Computed values

r2SCAN predicts that Zr3Ag2Zn4 (P-3m1) has a field gradient Vzz (Ag) of 4.48 ×10²¹ V/m² and a field gradient's asymmetry (Ag) of 0.00.
r2SCAN predicts that GdCuPb (P63mc) has a plasma frequency of 1.66 eV, a rms Fermi velocity of 4.68 ×10⁵ m/s, a resistivity times mean free path of 98.1 ×10⁻¹⁶ Ω m², a lowest plasma frequency of 1.28 eV, a highest plasma frequency of 1.83 eV and a resistivity times mean free path along best axis of 87.6 ×10⁻¹⁶ Ω m².
r2SCAN+rVV10 gives Y6AuTe3S2 (C2/m) an interband ε2 (0.5 eV) of 33, an interband ε2 (0.75 eV) of 31, an interband ε2 (1 eV) of 26, an interband ε2 (1.25 eV) of 17, an interband ε2 (1.5 eV) of 11 and an interband ε2 (2 eV) of 7.5.
r2SCAN gives Sc5Ru6Al (Immm) an electrons per atom (filled shells, Sc 3d) of 1.8, a band centre from the Fermi level (filled shells, Sc 3d) of -1.86 eV, an electrons per atom (filled shells, Ru 4d) of 7.6, a band centre from the Fermi level (filled shells, Ru 4d) of -1.69 eV, an electrons per atom (filled shells, Al 3p) of 2.1 and a band centre from the Fermi level (filled shells, Al 3p) of -2.94 eV.
r2SCAN predicts that Zr2IrSi2 (C2/m) has an energy of formation of -1.07 eV per atom.
r2SCAN predicts that Na3AcO3 (Pm-3m) has a volume of 17.8 Å³ per atom.
r2SCAN shifted to the HSE06 gap gives RbKNaF4 (Cmc21) a calculated onset above band gap of 0.04 eV, an onset of direct absorption at 10 per μm of 2.22 eV, a direct absorption at 589 nm of 0.00 per μm and an efficiency of an ideal solar cell 0.5 μm thick by direct absorption of 12.2 %.
r2SCAN+U predicts that SrMnO2Cl (Cmcm) has an electrons per atom (filled shells, Mn 3d) of 5.0, a band centre from the valence band top (filled shells, Mn 3d) of -2.68 eV, an electrons per atom (filled shells, O 2p) of 5.1, a band centre from the valence band top (filled shells, O 2p) of -1.98 eV, an electrons per atom (filled shells, Cl 3p) of 5.8 and a band centre from the valence band top (filled shells, Cl 3p) of -1.82 eV.